First-principles data

Crystal	Symmetry	System	Theory	Remark	Result
CH3CH2OH adsorbed on Ru(0001) precovered with 1.9 (EtCp) per nm²	-	1.59 nm² cell	rev-vdW-DF2	this method missed its lab check on clean surfaces	adsorption energy ΔE_ads (exothermic negative) -0.65 eV
gaseous SF4Br	-	name: bromotetrafluorosulfur	ωB97M-V//ωB97X-D3(BJ)	a species has a lower, rearranged form; the neutral has a lower form	energy of the optimised cation (weakly bound fragments) relative to the cation at the neutral geometry -2.47 eV; anion relaxation energy (E_relaxed − E_neutral geometry) -2.32 eV
anatase-phase TiO₂ in which 1 Al and 1 V replace Ti atoms in a cell of 8 formula units	-	minimum-energy configuration among those examined, at zero applied stress	HSE06 on r2SCAN+rVV10 geometries	the same calculation in r2SCAN+rVV10 missed its lab check; these methods wrongly put other TiO2 phases below rutile	energy relative to rutile -43.6 meV per formula unit
Os adatom defect in free-standing monolayer MoTe₂ (2H phase)	-	-	dielectric-dependent range-separated hybrid r2SCAN	the same atoms are lower as another defect; such values missed their lab check	E(1+/0) - E_VBM 0.37 eV; E_CBM - E(1+/0) 1.53 eV; vacuum-aligned ε(+1/0) -5.03 eV; E(0/1-) - E_VBM 1.48 eV; E_CBM - E(0/1-) 0.42 eV; vacuum-aligned ε(0/-1) -3.92 eV
Ti_Zn substitutional defect at the 180° DW on (21-30) in wz-ZnO	-	IDB*-type boundary kinked every 2½ cells, advancing by displacement of its kinks, defect in the +2 charge state, 89 Å² of wall per defect	LDA on r2SCAN+rVV10 geometries	not checked against measurements; uncorrected for its images' field, which can attract the wall	E_a for the wall step through the defect, easier direction 0.159 eV; migration barrier for the domain-wall step through the defect, harder direction 0.165 eV; overall activation energy for the domain wall to cross the defect, easier direction 0.670 eV; highest overall energy barrier for domain-wall motion past the defect in the harder direction 0.671 eV
F_O in amorphous In-Ga-Zn-O (In:Ga:Zn = 2:2:1)	-	O site, pre-defect bonds to In of 2.05/2.07/2.14 Å, E_F = E_C, vs. ½F₂ and ½O₂	HSE06 (relaxed in HSE06)	a learned potential made the glass; not checked against measurements; one site in one model; includes a lasting rearrangement of the glass	energy of formation for charge state -1 0.63 eV
a free-standing (111) film of 5 cation layers cut from polar orthorhombic (Pca21) ZrO2	-	polar axis c, 1×2 cell, with 3 × (F⁻ added on the positive face and O replaced by F on the negative face) per 92 Å² cell	one-shot HSE06 on r2SCAN+rVV10 orbitals and geometries	not checked against measurements; the k-mesh can miss a band edge	ionization energy at the positive polar face 7.70 eV; ionization potential (IP) of the negative polar face 7.32 eV; P+ surface electron affinity 2.49 eV; electron affinity E_vac − E_C on the side with negative bound polarization charge 2.11 eV; calculated bandgap (counting any surface states) 5.21 eV
system of one F atom and an unsupported graphene layer with one vacant C site	-	-	transition-state theory on RPBE-D3(0) on r2SCAN+rVV10 geometries	not checked against measurements; only between two bound sites, not for getting free; rough, by a factor of ten or more; no tunnelling	decimal logarithm of the 25 °C crossing rate in s⁻¹ over the through-sheet barrier from the as-landed state -42.9; decimal logarithm of the 400 °C crossing rate in s⁻¹ over the through-sheet barrier from the as-landed state -11.8
the gas-phase reaction [CdBr2]2 → 2 CdBr2	-	-	a collision-limit estimate on ωB97M-V//PBE0-D3(BJ)	not checked against measurements	upper bound on log10(k∞/s⁻¹) at 200 °C 6.6; upper bound on log10(k∞/s⁻¹) at 300 °C 8.3; upper bound on log10(k∞/s⁻¹) at 400 °C 9.5
the reaction 3 MoOCl4(g) + SiCl4(g) + 11 H2(g) → Mo3Si(s) + 16 HCl(g) + 3 H2O(g)	-	-	RPBE//rev-vdW-DF2	this method missed its lab check, putting depositions too far uphill	ΔE_el for the reaction 3.55 eV; ΔG at 200 °C with each gas at 1 bar 0.84 eV; ΔG at 300 °C with each gas at 1 bar 0.16 eV; ΔG at 400 °C with each gas at 1 bar -0.50 eV
amorphous SiO₂ with 4.1 OH/nm²	-	reaction C4H12NSi* + NH3 → C4H14N2Si + H* at a full inhibitor layer of bis(dimethylamino)dimethylsilane (bound by SiMe2(NMe2)2 + H* → SiC4H12N* + C2H7N; 2.1 per nm²), at a gas pressure of 10 Pa, in a 1.45 nm² simulation cell	transition-state theory on rev-vdW-DF2//r2SCAN+rVV10	r2SCAN+rVV10 missed its lab check on layers' densities and losses; one patch of a glass that a learned potential made; the slab has a lower form	Arrhenius activation energy E_a with the adsorbed state as initial state, T = 250 °C 1.06 eV; log10 of the forward rate constant from the adsorbed state (s⁻¹) at 250 °C 0.8; log10 k_r (reverse reaction, k_r in s⁻¹) at 250 °C 5.0; k_B T² d ln k_des/dT for the gaseous product at 250 °C 0.93 eV; base-10 logarithm of the product desorption rate constant in s⁻¹ at 250 °C 9.8; log10 of the reactive sticking coefficient at 250 °C -12.6
(0001) surface of LaF₃	-	reaction La* + 3 F* + Ga(NMe2)3(g) → La vacancy + LaF2(NMe2)(g) + GaF(NMe2)2(g) at a top La atom (originally bonded to 9 F), 1.33 nm² surface cell	HSE06-D3(BJ)//r2SCAN+rVV10	r2SCAN+rVV10 missed its lab check on which materials etch	total reaction energy per atom removed 6.62 eV
elementary step Ni(CH₃CH(CH₃)NC(CH₂)NCH(CH₃)CH₃)(ads) → Ni(ads) + CH₃CH(CH₃)NC(CH₂)NCH(CH₃)CH₃(ads) on the mixed Ni/Si-terminated NiSi(111) surface	-	-	harmonic transition-state theory on RPBE//rev-vdW-DF2	-	base-10 logarithm of the forward reaction rate constant in s⁻¹ at 200 °C 6.2; base-10 logarithm of the forward reaction rate constant in s⁻¹ at 300 °C 7.4; base-10 logarithm of the forward reaction rate constant in s⁻¹ at 400 °C 8.2; log10(k_rev/s⁻¹) at 300 °C, per site at unit coverages 8.6
one Ar atom on free-standing monolayer 1H-MoS2 with one S vacancy in the upper face	-	in its physisorption well on the upper side	HSE06-D3(BJ) on r2SCAN+rVV10 geometries	-	calculated gap between the highest occupied and lowest unoccupied states at Γ for a sheet supercell of 80 atoms 1.72 eV
gaseous RhCl3	-	name: rhodium trichloride	ωB97M-V without VV10//ωB97X-D3(BJ)	not checked against measurements; a ground state's spin is unsure	static isotropic electronic polarizability α_iso 12.4 Å3
bare, unpassivated (101) surface of the anatase polymorph of TiO₂	-	C atom (in C2H6N; bonded to 3 H and N; one of 2 alike) of the adsorbed product of the step Hf(NMe2)4 → Hf(NMe2)3* + NMe2*, at a coverage of 0.86/nm²	r2SCAN+rVV10	the product may have lower forms	smallest bonded C–H distance 1.09 Å; longest C-H bond distance 1.10 Å; C-N bond distance 1.46 Å; height h above the top non-H atom of the adsorbate-free slab 2.2 Å
clean (111) facet of Cu	-	reaction SiMe3(NHSiMe3) → C6H18NSi2* + H* (by C-H scission; SiMe3(NHSiMe3) = hexamethyldisilazane), at a gas pressure of 10 Pa, in a 0.88 nm² simulation cell	transition-state theory on rev-vdW-DF2//r2SCAN+rVV10	this method missed its lab check on sticking probabilities; crowded by its periodic images	Arrhenius activation energy E_a with the adsorbed state as initial state, T = 250 °C 1.24 eV; log10 of the forward rate constant from the adsorbed state (s⁻¹) at 250 °C -0.5; log10 k_r (reverse reaction, k_r in s⁻¹) at 250 °C 6.4; log10 of the reactive sticking coefficient at 250 °C -11.1
one Al atom on suspended single-layer 1T-PtS₂ with a closest-spaced pair of V_S, one per face	-	adsorption configuration, supercell of 46 atoms excluding the adatom	r2SCAN+rVV10	-	HOMO energy relative to the vacuum level on the atom's side -5.81 eV; lowest unoccupied eigenvalue aligned to the electrostatic vacuum potential on the atom's side -5.57 eV
InGaZnO4 (IGZO)	P2/m	Tc-on-Ga substitution, Ga and Zn ordered in rows, charge +3, spin 1/2, about Cs symmetry, nucleus: Ga with 4 O at 1.84 to 1.91 Å, 3.3 Å from the atom with the most spin	HSE06 hybrid DFT	the isotropic part lacks core polarization	isotropic hyperfine parameter a(⁶⁹Ga) 29.6 MHz; Ga-69 dipolar hyperfine constant A_dip (A∥ = A_iso + 2A_dip) 2.46 MHz
TiSi₂(001) (Strukturbericht C54, clean surface)	-	N atom (bonded to 2 H, and to Si and Ti of the surface) of intact adsorbed NH2, at a coverage of 0.64/nm²	RPBE ΔSCF on r2SCAN+rVV10 geometries	not checked against measurements; the thin slab distorts; the surface is metastable, as it has a lower form	ΔE_B(N 1s) relative to N bound to 3 H in NH₃(g), with the adsorbate-free work function φ added to the Fermi-referenced E_B -3.02 eV
gas-phase reaction MoOF4 + Si(CH3)(OSiH3)3 → Mo(OSi(OSiH3)3)(CH3)F4	-	second reactant: a molecular model of a methyl; surface modeled: a low-k organosilicate	ωB97M-V//ωB97X-D3(BJ)	not checked against measurements	activation enthalpy at 298 K relative to the separated reactants on the singlet surface 202.7 kJ mol⁻¹
the gas-phase dissociative ionization e⁻ + LaF → La + F⁺ + 2 e⁻	-	-	PBE0-D3(BJ)//ωB97X-D3(BJ)	not checked against measurements; includes a large, rough spin-orbit shift; an atom's spin-orbit lowering may be too small	E_th (thermochemical, 0 K) 23.94 eV
reaction in which peracetic acid oxidizes the Si–Ge bond of the SiGe model cluster SiH(GeH₃)(OH)–GeH₃ in water	-	reactants plus 3 explicit H2O, etchant conc. 1 M, multistep oxidative route	LC-ωPBE-D3(BJ)/SMD//B3LYP-D4	this method missed its lab check; the change with temperature is unreliable; ωB97M-V's barriers for Ge and SiGe are far above those from measured etch rates	base-10 logarithm of the per-bond Eyring rate in s⁻¹ at 80 °C and an etchant concentration of 1 mol L⁻¹ -3.0
4H-silicon carbide	-	Au substitutional on C (Au_C), 4H host, defect with net charge +1 on the hexagonal carbon lattice site	HSE06 hybrid DFT	from a small supercell, whose images affect the defect strongly	on-site spring constant k_min of gold in the most compliant direction 15.9 eV/Å²; intermediate principal on-site spring constant k_mid of gold 15.9 eV/Å²; on-site force constant of Au along the stiffest direction 29.7 eV/Å²
single Ag atom on unsupported pristine monolayer hexagonal BN at 2% equibiaxial tensile strain	-	-	r2SCAN+rVV10	this method missed its lab check	binding energy at the most stable site, relative to the free atom (positive = bound) 0.30 eV; E_TS (through-sheet penetration, free atom = 0) 8.26 eV; formation energy at the most stable site, referenced to bulk Ag 2.86 eV; saddle-point energy for Ag permeation through the sheet, relative to bulk Ag 11.43 eV
β-Si₃N₄(0001) (6.0 NH₂/nm², 6.0 NH/nm²)	-	Hf atom (in ClH4HfN2; bonded to 2 N and Cl, and to 4 N of the surface) of the adsorbed product of the step N-HfCl2(NH2)* + NH3 → N-HfCl(NH2)2* + HCl (earlier: HfCl4 binds at N-H and loses Cl as HCl, then NH3 replaces the grafted group's Cl with NH2, releasing HCl), at a coverage of 0.67/nm²	r2SCAN+rVV10	the product may have lower forms	smallest bonded Hf–N distance 2.08 Å; longest Hf-N bond distance 2.13 Å; Hf-Cl bond distance 2.56 Å; smallest r(Hf–N) to a substrate atom 2.15 Å; longest adsorbate–surface Hf–N bond 2.61 Å; height h above the top non-H atom of the adsorbate-free slab 0.7 Å
Si dangling bond (backed by two Si and one O) with added H near the interface of HfO2/SiO2 on Si(001)	-	0.5 Å deep in Si, interface 4, bottom Si(001)/SiO₂ interface	r2SCAN meta-GGA	one site in one model; shallow levels aren't counted; a lower structure may be missing	thermodynamically stable charge state across the entire band gap of Si 0.00 e
ScF₃(100) at its fivefold site	-	reaction Sc(CO)* + 3 F* → Sc vacancy + ScF3(CO)(g) at a top Sc atom (originally bonded to 5 F), 1.62 nm² surface cell	ωB97M-V//r2SCAN+rVV10	not checked against measurements; the vacancy's form may be peculiar to r2SCAN+rVV10	E_des of the etch product 5.55 eV
Ga₂O₃ in the amorphous state	-	O vacancy (charge +1; the missing O was bonded to 2 Ga; nearest metals Ga at 1.8 Å, Ga at 1.9 Å, Ga at 2.6 Å, Ga at 3.6 Å and Ga at 3.6 Å)	HSE06 hybrid DFT	not checked against measurements; a learned potential made the glass; the structure isn't a minimum in HSE06	energy of charge state q minus the mean energy of states q−1 and q+1 (q is never stable when positive) 1.33 eV
gas-phase electron-impact dissociative ionization e + SiFBr₃ → SiBr₃⁺ + F + 2e	-	-	CCSD(T)//ωB97X-D3(BJ)	not checked against measurements	E_th (thermochemical, 0 K) 14.03 eV
hydroxylated monoclinic HfO2(-111), with 2.3 terminal OH and 2.3 bridging OH per nm²	-	N atom (bonded to 2 N, and to Hf of the surface) of intact adsorbed benzotriazole, coverage 0.76 per nm²	r2SCAN on r2SCAN+rVV10 geometries	-	Bader atomic charge q(N) in the electronic ground state -0.20 e; Bader charge of N with the core hole (hole charge included) -0.45 e; adsorbate's uptake of Bader electrons in response to core ionisation (overstates the charge transfer) 0.14
amorphous multicomponent oxide with In, Ga and Zn cations in a mole ratio of 2:1:2	-	O atom (bonded to 2 In and 1 Zn at 1.99 to 2.14 Å), quenched sample no. 4, free of defects	HSE06 on r2SCAN geometries	such values missed their lab check; a learned potential made the glass; the sign means little, as η is near 1	¹⁷O quadrupole coupling constant (C_Q) -5.72 MHz